DFT results

crystal & system & method & remark & bulk-referenced out-of-plane strain between cation planes 3 and 4 (labeled from the higher-vacuum-level side) [%] & bulk-referenced out-of-plane strain between cation planes 4 and 5 (labeled from the higher-vacuum-level side) [%] & bulk-referenced out-of-plane strain between cation planes 5 and 6 (labeled from the higher-vacuum-level side) [%] & bulk-referenced out-of-plane strain between cation planes 6 and 7 (labeled from the higher-vacuum-level side) [%] \\
\hline
unsupported 8-cation-layer Hf₀.₅Zr₀.₅O₂ (112) slab cleaved from the tetragonal P42/nmc phase & indexed on a 3.6 × 3.6 × 5.2 Å cell, Hf and Zr in alternate planes, with 3 × (O added as a peroxide) on each face per 37 Å² cell & r2SCAN+rVV10 & not checked against measurements & 7.1 & -5.3 & 6.7 & -0.7 \\